Calculations on an In atom (neighbours O at 2.07, 2.11 and 2.18 Å; H at 1.70 Å; nearest metal Ga at 3.32 Å; 1.7 Å from the defect) at interstitial H (charge -1; as H on metal; nearest metals In at 1.7 Å, Zn at 2.5 Å, Ga at 2.7 Å, Ga at 2.7 Å and Ga at 3.6 Å) in InGaZnO4 (amorphous, quench rate = 3 K/ps) with HSE06 on r2SCAN geometries (remark: such values missed their lab check, which had only other elements; a learned potential made the glass; usually not the lowest form at this charge; includes a lasting rearrangement of the glass) yield a quadrupole coupling constant C_Q of ¹¹⁵In of -491 MHz and a η_Q of 0.34.